First-principles data

| crystal | space group | theory | result |
|---|---|---|---|
| Ni5Pt2Cu | I4/mmm | r2SCAN + spin-orbit coupling | orbital contribution to the Pt magnetic moment with spins oriented along the c axis 0.079 μ_B; orbital moment μL of Pt with magnetisation parallel to [110] 0.113 μ_B |
| P-62m TaN(10-10) on I-42m Cu2CdGeSe4(103) | - | r2SCAN+rVV10 | smallest cross-interface atomic separation 1.89 Å; interfacial dipole energy -0.15 eV |
| Mg₂AuZn | Cmcm | r²SCAN | absolute value of eQV_zz/h at the gold nucleus 77.7 MHz; highest zero-field quadrupole resonance frequency of the Au nuclei 39.0 MHz |
| BaTe₄O₉ | C2/c | r²SCAN | Fröhlich coupling constant α for electrons 3.26; stabilisation energy of the electron polaron 166 meV; electron-polaron mass m_pol 3.1 mₑ |
| Mg₂CrTiN₄ | P2/m | r2SCAN + spin-orbit coupling | chromium orbital moment m_orb for the [0.19 0 1] spin direction -0.031 μ_B |
| Nd₂O₂Se (011̄1) with a ZrSi₂ (010) overlayer | - | r2SCAN+rVV10 | interfacial dipole energy 1.48 eV |
| V₂PtC | P6₃/mmc | r²SCAN | Vzz(Pt) -3.45 ×10²¹ V/m²; EFG asymmetry (Pt) 0.00 |
| potassium monophosphide | P2₁2₁2₁ | r2SCAN+rVV10 | root-mean-square displacement of K along one axis at 0 K 0.067 Å; root-mean-square displacement of P along one axis at 0 K 0.057 Å |